Simulation summary

1. ferroelectric orthorhombic zirconium dioxide, substitutional Li on the Zr site (LiZr): DD-RSH-CAM distance from the Li atom to its nearest neighbour, O (charge -3) 2.03 Å, displacement of the Li atom from the lattice site (charge -3) 0.34 Å
2. anatase (titania), substitutional Li on the Ti site (LiTi): r2SCAN meta-GGA (remark: this charge state isn't settled) distance from the Li atom to its nearest neighbour, O (charge +2) 1.79 Å, displacement of the Li atom from the lattice site (charge +2) 0.42 Å, distance from the Li atom to its nearest neighbour, O (charge +1) 1.80 Å, displacement of the Li atom from the lattice site (charge +1) 0.38 Å, distance from the Li atom to its nearest neighbour, O (charge 0) 1.83 Å, displacement of the Li atom from the lattice site (charge 0) 0.51 Å
3. Si2ON2 (space group Cmc21), Li on Si's site: DD-RSH-CAM distance from the Li atom to its nearest neighbour, O (charge +3) 1.74 Å, displacement of the Li atom from the lattice site (charge +3) 2.50 Å, distance from the Li atom to its nearest neighbour, O (charge 0) 1.70 Å, displacement of the Li atom from the lattice site (charge 0) 0.13 Å, distance from the Li atom to its nearest neighbour, O (charge -1) 1.70 Å, displacement of the Li atom from the lattice site (charge -1) 0.20 Å